DFT results

Task: estimate the HSE06 hybrid DFT result for rhombohedral cesium platinum selenide CsPt₂Se₃ [R3̄m].
Answer: electronic part of the relative permittivity (εel) 7.64, refractive index 2.76, refractive index anisotropy (Δn) 1.031, sub-gap reflectivity R 0.220 and electronic polarizability 27.5 Å³ per formula unit

Task: estimate the r2SCAN meta-GGA result for monoclinic silver zinc gallium sulfide AgZnGaS₃ [Cm] (remark: without LO-TO splitting).
Answer: highest-frequency Γ mode without LO–TO splitting 386 1/cm

Task: estimate the r2SCAN meta-GGA result for monoclinic strontium cadmium uranium oxide Sr₂CdUO₆ [P2₁/c].
Answer: vibrational frequency with the highest IR intensity 514 1/cm, maximum IR mode intensity 1510 km/mol, combined IR intensity of all vibrational modes 7644 km/mol and ωLO,max 662 1/cm

Task: estimate the r2SCAN meta-GGA result for LaRu2Ge2 [I4/mmm].
Answer: mean αL (1000 K) 8.7 ppm/K and mean αL (1300 K) 8.8 ppm/K

Task: estimate the r2SCAN+U result for Ca2NiTiO6 [R-3] (at 300 K).
Answer: κL ∥ a (within one 100 nm grain) 3.0 W m-1 K-1, b-axis lattice thermal conductivity of a single 100 nm grain 3.0 W m-1 K-1 and phonon thermal conductivity in the c direction inside one 100 nm grain 2.7 W m-1 K-1

Q: What does r2SCAN meta-GGA give for rhombohedral magnesium molybdenum oxide Mg₃MoO₆ [R3]?
A: The spontaneous electric polarisation (Ps) is 82.0 μC/cm2, the switching energy barrier ΔE (upper limit) is 68.7 meV/atom, the upper limit on the depth of the polar energy well is 46.9 meV/atom, the upper bound on the ideal switching field is 53.7 MV/cm and the energy difference ΔE (non-polar reference minus polar structure) is 46.9 meV/atom.

Task: estimate the r2SCAN+rVV10 result for hexagonal IORb₃ [P6₃/mmc].
Answer: mean onsite force constant of the rubidium atoms 32 N/m, mean onsite force constant of the oxygen atoms 61 N/m and mean onsite force constant of the iodine atoms 19 N/m

Q: What does r2SCAN meta-GGA give for LuYO3 [C2]?
A: The elastic tensor component C46 is -0.4 GPa.